{"formula": "B3 BeTe", "case": "+3.6% biaxial strain in the (110) plane, other dimensions held", "xc": "PBE+D4", "strain energy E_s [meV per atom]": 25.36, "average in-plane stress (tensile positive) [GPa]": 4.803}
{"formula": "zincblende BN", "case": "-1.5% biaxial strain in the (001) plane", "xc": "PBE+D3(BJ)", "strain energy E_s [meV per atom]": 7.828, "average in-plane stress (tensile positive) [GPa]": -14.15}
{"formula": "MgZnO2", "sg": "P-4m2", "case": "+1.6% biaxial strain in the (100) plane", "xc": "rigid-ion Morse (force field)", "strain energy E_s [meV per atom]": 3.945, "average in-plane stress (tensile positive) [GPa]": 3.358}
{"formula": "delta′-NbN", "sg": "P63/mmc", "case": "-2% biaxial strain in the (0001) plane", "xc": "PET-MAD-S 1.6 (machine-learned potential)", "strain energy E_s [meV per atom]": 17.66, "average in-plane stress (tensile positive) [GPa]": -14.17}
{"formula": "CaCd2P2", "sg": "P-3m1", "case": "+1.2% biaxial strain in the (0001) plane", "xc": "PET-OMAD-S (machine-learned potential)", "strain energy E_s [meV per atom]": 2.613, "average in-plane stress (tensile positive) [GPa]": 1.577}
{"formula": "zincblende CdS", "case": "-1.5% biaxial strain in the (111) plane", "xc": "PET-MAD-S 1.6 (machine-learned potential)", "strain energy E_s [meV per atom]": 3.162, "average in-plane stress (tensile positive) [GPa]": -1.365}
{"formula": "Pt2Al3", "sg": "P-3m1", "case": "+1% uniaxial strain along [0001]", "xc": "MACE-MPA-0 (machine-learned potential)", "strain energy E_s [meV per atom]": 0.925, "σ_uniaxial (tensile > 0) [GPa]": 1.819}
{"formula": "zincblende ZnS", "sg": "F-43m", "case": "+1% uniaxial strain along [110]", "xc": "MACE-MPA-0 (machine-learned potential)", "strain energy E_s [meV per atom]": 0.521, "σ_uniaxial (tensile > 0) [GPa]": 0.826}
{"formula": "Cu2Al3", "sg": "P-3m1", "case": "+1% biaxial strain in the (0001) plane", "xc": "EAM (force field)", "strain energy E_s [meV per atom]": 3.611, "average in-plane stress (tensile positive) [GPa]": 4.217}
{"formula": "GeSi3", "sg": "P-4m2", "case": "+1.5% shear strain between [110] and [001]", "xc": "DFT-LDA", "strain energy E_s [meV per atom]": 1.064, "τ_shear [GPa]": 1.111}
{"formula": "rutile GeO2", "sg": "P42/mnm", "case": "-3.6% biaxial strain in the (001) plane, other dimensions held", "xc": "PBE+D3(BJ)", "strain energy E_s [meV per atom]": 40.75, "average in-plane stress (tensile positive) [GPa]": -20.38}
{"formula": "α-Ti", "sg": "P63/mmc", "case": "-2.4% biaxial strain in the (0001) plane", "xc": "GFN1-xTB (tight binding)", "strain energy E_s [meV per atom]": 18.78, "average in-plane stress (tensile positive) [GPa]": -7.194}
{"formula": "rocksalt ScS", "case": "+0.8% uniaxial strain along [001]", "xc": "PET-MAD-S 1.6 (machine-learned potential)", "strain energy E_s [meV per atom]": 0.778, "σ_uniaxial (tensile > 0) [GPa]": 1.758}
{"formula": "SiSn", "sg": "P-6m2", "case": "+0.75% biaxial strain in the (0001) plane", "xc": "GFN1-xTB (tight binding)", "strain energy E_s [meV per atom]": 1.133, "average in-plane stress (tensile positive) [GPa]": 0.885}
{"formula": "rhombohedral Al4C3", "case": "+0.8% uniaxial strain along [0001]", "xc": "PET-MAD-S 1.6 (machine-learned potential)", "strain energy E_s [meV per atom]": 0.785, "σ_uniaxial (tensile > 0) [GPa]": 2.695}
{"formula": "wurtzite InN", "case": "-2.4% biaxial strain in the (0001) plane", "xc": "PET-OMat-S (machine-learned potential)", "strain energy E_s [meV per atom]": 14.27, "average in-plane stress (tensile positive) [GPa]": -6.137}
{"formula": "KLiSe", "sg": "P4/nmm", "case": "-0.75% biaxial strain in the (110) plane", "xc": "AM05", "strain energy E_s [meV per atom]": 0.556, "average in-plane stress (tensile positive) [GPa]": -0.414}
{"formula": "rocksalt BaSe", "case": "+1% biaxial strain in the (001) plane", "xc": "DFT (PBE)", "strain energy E_s [meV per atom]": 1.977, "average in-plane stress (tensile positive) [GPa]": 0.815}
{"formula": "C", "sg": "Fd-3m", "case": "+1.6% biaxial strain in the (001) plane, other dimensions held", "xc": "PET-OMat-S (machine-learned potential)", "strain energy E_s [meV per atom]": 9.798, "average in-plane stress (tensile positive) [GPa]": 16.88}
{"formula": "zincblende InP", "case": "+2.4% uniaxial strain along [111]", "xc": "Vashishta (force field)", "strain energy E_s [meV per atom]": 4.344, "σ_uniaxial (tensile > 0) [GPa]": 2.328}
{"formula": "ZB GaAs", "case": "-2.4% uniaxial strain along [110]", "xc": "DFT-LDA", "strain energy E_s [meV per atom]": 5.073, "σ_uniaxial (tensile > 0) [GPa]": -3.037}
{"formula": "face-centered cubic Ir", "case": "+3.6% uniaxial strain along [001]", "xc": "PET-MAD-S 1.6 (machine-learned potential)", "strain energy E_s [meV per atom]": 21.52, "σ_uniaxial (tensile > 0) [GPa]": 13.92}
{"formula": "InAlPAs", "sg": "P3m1", "case": "+2.4% biaxial strain in the (0001) plane, other dimensions held", "xc": "GFN1-xTB (tight binding)", "strain energy E_s [meV per atom]": 12.11, "average in-plane stress (tensile positive) [GPa]": 3.241}
{"formula": "rutile SnO2", "sg": "P42/mnm", "case": "+1.5% biaxial strain in the (001) plane", "xc": "AM05", "strain energy E_s [meV per atom]": 4.370, "average in-plane stress (tensile positive) [GPa]": 3.567}